At the PBE level, the (110) surface of NiCu3 in Pmmm (4.2 Å film) shows a mean distance to the nearest neighbour of 2.471 Å, a distance between the film's outermost nuclei of 2.107 Å and a shortest distance between two atoms of 2.372 Å.
At the HSEsol level, InAlS3 in R32 shows a calculated widest gap near the Fermi level of 2.623 eV and a calculated gap between filled and empty levels of 2.623 eV.
According to LAK, a neutral H interstitial in AlB2-type MnB2 in P6/mmm (24-atom cell, Mn-rich) (remark: doubtful: it includes the strain energy of another functional's geometry) has a defect formation energy of 2.48 eV.
At the PBEsol level, the (10-10) surface of hcp Y in P63/mmc (15.6 Å film) shows a surface energy of 1.07 J/m².
At the PBEsol level, the (100) surface of Ti5NbN6 in C2/m (6.4 Å film) shows a density of states within about 0.2 eV of the Fermi level of 0.337 states/eV per atom.
According to PBE+rVV10L, a nanosheet of ordered W0.5Mo0.5S1.5Se0.5 in Pm (2 layers thick) has a calculated smallest direct gap of 1.307 eV.
According to r2SCAN+rVV10, a (11-20) slab of Ca3S2Se in P-6m2 (film thickness 4.0 Å) has an electron affinity of 2.29 eV.
At the PBE level, Sb replacing Si (3-fold site) in Si2CGe in P3m1 (1 in every 18 substituted) shows a substitution energy of 0.59 eV.